## alpha-nickel(II) molybdate, under biaxial strain of +2.4% in the (100) plane, other dimensions fixed
B3PW91 results
calculated band gap: 4.38 eV
measured: unstrained NiMoO4 (C2/m): band gap 2.2 eV

## CaZnSSe (P6₃mc, #186)
SCAN results
volume: 26.8 Å³ per atom

## TaVCo₆ (Pmm2, #25)
OFR2 results
remark: doubtful
density of states within about 0.2 eV of the Fermi level: 0.949 states/eV per atom
spin polarisation near the Fermi level: -40.97 %
largest spin moment on one atom: 1.172 μB

## Y₂ScZn₆Al₆ (Fmmm, #69)
DFT-r2SCAN results
longest distance from Y to its first shell of neighbours: 3.413 Å